DFT results

Q: What does DFT (LDA) give for wurtzite gallium monophosphide (space group No. 186) (1.5 GPa)?
A: The enthalpy with the P63/mmc phase taken as zero is -551.6 meV/atom.